{"compound": "SrNiAs2", "space_group": "Cmcm", "system": "(100) surface, 8.7 Å film", "method": "vdW-DF", "density of states within about 0.2 eV of the Fermi level [states/eV per atom]": 0.499}
{"compound": "cubic ThS2", "space_group": "Fm-3m", "system": "Th_i× center, 48-atom cell, S-rich", "method": "LAK", "remark": "doubtful: it includes the strain energy of another functional's geometry", "formation energy [eV]": 8.06}
{"compound": "trigonal YCuSe2", "space_group": "P3m1", "system": "(11-20) slab, 4.0 Å film", "method": "r²SCAN", "surface energy [J/m²]": 0.53}
{"compound": "stannite Cu2HgSiTe4", "space_group": "I-42m", "system": "Bi_Hg center, 1 in 5", "method": "LDA", "remark": "doubtful", "net spin moment of the cell [μB]": 0.458, "largest spin moment on one atom [μB]": 0.159}
{"compound": "Bi2Sb2Se3Te3", "system": "Sb_Te× center (3-fold site) in a sheet, 20-atom cell", "method": "HISS", "remark": "doubtful", "electron affinity [eV]": 5.16}
{"compound": "LN-type ZnTiO3", "system": "In_Zn center, 1 in 8", "measured": "undoped ZnTiO3 (R-3): band gap = 3.1 eV", "method": "HSE06", "calculated widest gap near the Fermi level [eV]": 4.054, "calculated gap between filled and empty levels [eV]": 0.000, "net spin moment of the cell [μB]": 1, "largest spin moment on one atom [μB]": 0.183}
{"compound": "InGa3Te2S2", "space_group": "Pm", "method": "r2SCAN+D3(BJ)", "mean electron effective mass [electron masses]": 0.20}
{"compound": "monoclinic Ba2Mg4Te5S", "space_group": "C2", "method": "r²SCAN", "hole mass (harmonic mean over directions) [m_e]": 0.394, "energy of mixing from BaMg2S3 and BaMg2Te3 in the Immm structure [meV/atom]": 17.74}
{"compound": "orthorhombic Pd8Zn2As", "space_group": "Immm", "system": "(001) slab, 13.2 Å film", "method": "GGA-PBEsol", "surface energy [J/m²]": 1.53}
{"compound": "orthorhombic Li2TaNbO6", "space_group": "Pmm2", "system": "V_O× center (next to 2 Li and 2 Nb), 40-atom cell", "method": "r²SCAN", "mean outward shift of the defect site's first shell of neighbours [Å]": 0.672, "largest shift of a host atom [Å]": 1.413}
{"compound": "AgHg2GaTe4", "space_group": "I-42m", "system": "Cd substituting for Hg, 1 in 8", "method": "B3LYP", "calculated widest gap near the Fermi level [eV]": 0.802, "calculated gap between filled and empty levels [eV]": 0.802}
{"compound": "tetragonal YTaGe", "space_group": "P4/nmm", "system": "(100) slab, 8.0 Å film", "method": "r2SCAN+SOC", "surface energy [J/m²]": 1.87}
{"compound": "tetragonal Pb4MgS3Se2", "space_group": "I4mm", "method": "PET-OMat-S (machine-learned potential)", "volume [Å³ per atom]": 26.8}
{"compound": "trigonal Li2BaMnV2O8", "space_group": "P-3", "system": "neutral vanadium on the Li site, 42-atom cell", "method": "N12", "remark": "doubtful", "calculated widest gap near the Fermi level [eV]": 0.870}
{"compound": "monoclinic Ru4NiAl3Ge2", "space_group": "C2/m", "method": "r2SCAN+rVV10", "density of states within about 0.4 eV of the Fermi level [states/eV per atom]": 0.200}
{"compound": "TiNiCo6", "space_group": "Fm-3m", "method": "GGA-PBEsol", "net magnetic moment [μB per atom]": 1.06}